Calculated properties

Tl2HoInS4 [R-3m, rhombohedral], (0001)-oriented surface, against: TiO2 by band alignment in G0W0 (on r²SCAN's bands) (remark: 4f levels left out) → hole barrier height Φh from rutile-phase TiO2 (G0W0) -3.48 eV, minimum band offset relative to rutile TiO2 (G0W0) -3.48 eV